DFT results

| compound | functional | closest C(ads)–Rh(surf) contact [Å] | max. C-C bond length (adsorbate) [Å] |
|---|---|---|---|
| Rh(111) with adsorbed CCHCHCHCCHCHC | rev-vdW-DF2 | 1.96 | 1.50 |